L12 ZrRh3 (Pm-3m) / OFR2 / lattice constant a: 3.916 Å; vs lab value: a = 3.928 Å (Cu3Au-type, zirconium-rich end of homogeneity range)